Calculated properties

With r2SCAN+rVV10, we obtain for a C atom (bonded to 3 H and Ga; one of 3 alike) of intact adsorbed GaMe3 on amorphous Si3N4 with 4.3 F and 4.3 NH per nm² (coverage 0.86 per nm²) (remark: one small patch, and a learned potential made the glass; the surface is metastable, as it has a lower form) a C-H bond length (min) of 1.09 Å, a longest C–H bond length of 1.10 Å, a d(C–Ga) of 1.98 Å and a height h above the top non-H atom of the adsorbate-free slab of 1.6 Å.